- NH4VBr3 in No. 173: r²SCAN+U+rVV10 shifted to the HSE06 gap long-wavelength refractive index 1.83, high-frequency dielectric constant 3.33, index of refraction at 589 nm 1.86, Δn(λ → ∞) 0.017, optical birefringence at 589 nm 0.023, Abbe number (ν_d) 32